DFT results

[PBEsol] Cs3K2LiBi2 [R-3m] (remark: doubtful): static dielectric constant ε0 = 15.8
[PBEsol] Li2MgZrSeS3 [Pm] (remark: doubtful): static dielectric constant ε0 = 36.3
[r²SCAN+D3(BJ)-ATM] MgCd3Sn2O8 [Pm]: static dielectric constant ε0 = 13.7
[PBEsol] Ga4B2N4AsP [Cm] (remark: doubtful): static dielectric constant ε0 = 12.4
[PBEsol] ZnCdV2O7 [C2]: static dielectric constant ε0 = 23.3
[PBEsol] Rb2SnBr2Cl4 [I4/mmm]: static dielectric constant ε0 = 8.9
[PBEsol] CuAgB2S4 [I-4]: static dielectric constant ε0 = 9.9
[PBEsol] NaLiB12C2 [Pm]: static dielectric constant ε0 = 8.3